Simulation summary

1. trigonal Pt3ZrTeSe7 [P3m1], neutral native Zr interstitial (Zr_{i}), 36-atom cell, from the pure elements: r2SCAN+D3(BJ) defect formation enthalpy ΔH_f -1.64 eV
2. orthorhombic Fe3Co2Pd4Ni3 [Pmm2], neutral Pd-on-Co antisite defect (Pd_{Co}) (next to 2 Co, 4 Fe and 6 Pd), 48-atom cell, from the pure elements: r2SCAN+rVV10 (remark: doubtful: it includes the strain energy of another functional's geometry) defect formation enthalpy ΔH_f -0.32 eV